First-principles data

With HSE06 hybrid DFT, we obtain for monoclinic CaSn<sub>3</sub>Se<sub>4</sub> in Pm, No. 6 a calculated smallest direct gap of 0.76 eV, a calculated band gap including spin-orbit coupling of 0.55 eV and a calculated SOC-corrected minimum direct gap of 0.67 eV.

With r2SCAN meta-GGA, we obtain for hexagonal Hf<sub>3</sub>RhPd<sub>2</sub>Al<sub>3</sub> in P-62m, No. 189 a hyperbolic spectral bandwidth Δ(ħω) of 0.00 eV and an absorptive part ε<sub>2</sub> of the interband dielectric function averaged from 800 to 2500 nm of 39.

With r²SCAN+rVV10, we obtain for tetragonal Ac<sub>2</sub>HgO<sub>2</sub> in I4/mmm, No. 139 a ratio of absorption cross-section to particle volume for a small sphere suspended in water at wavelengths of 400 to 700 nm of 21 μm²/μm³ and a ratio of absorption cross-section to particle volume for a small sphere suspended in water at wavelengths of 700 to 1350 nm of 28 μm²/μm³.

Calculations on monoclinic Ca<sub>3</sub>Ni<sub>2</sub>Sn<sub>3</sub> in C2/m, No. 12 with r2SCAN meta-GGA yield a ΔH<sub>f</sub> of -0.53 eV atom⁻¹.

With r2SCAN meta-GGA, we obtain for Sc4HfPd5 in P4/mmm an unscreened Drude plasma energy of 5.84 eV, a lowest unscreened intraband plasma energy over electric-field directions of 5.24 eV, an energy of the lowest-lying plasmon of 11.14 eV, a localized surface plasmon resonance quality factor −ε<sub>1</sub>/ε<sub>2</sub> at 633 nm of 0.90, a solar energy absorption of an opaque layer of 38 % and a VLT (10 nm film) of 59 %.

With r2SCAN meta-GGA, we obtain for trigonal ScPd<sub>2</sub>ZnAl<sub>2</sub> in P-3m1, No. 164 a shortest Pd–Al bond length of 2.51 Å, a shortest Zn–Al bond length of 2.80 Å and a shortest Sc–Zn bond length of 2.92 Å.

Calculations on orthorhombic Rh<sub>8</sub>SnGe<sub>2</sub> in Immm, No. 71 with r2SCAN meta-GGA yield a 4s orbital population per Ge atom (occupied states) of 1.4, a centre of gravity of the occupied Ge 4s states with respect to the Fermi energy of -9.69 eV, a 4p orbital population per Ge atom (occupied states) of 2.7 and a centre of gravity of the occupied Ge 4p states with respect to the Fermi energy of -4.40 eV.

With r2SCAN meta-GGA, we obtain for hexagonal KSn<sub>2</sub> in P6<sub>3</sub>/mmc, No. 194 a DOS at E<sub>F</sub> with SOC of 0.39 per eV per atom.